Simulation summary

atomic O adsorbed on TiN(111), with a full layer of O in the places of the next N (θ = 1.08 nm⁻²) was studied in RPBE (remark: an idealized termination; a bond of the surface opens), where its shortest bond from adsorbate O to surface Ti equals 1.62 Å.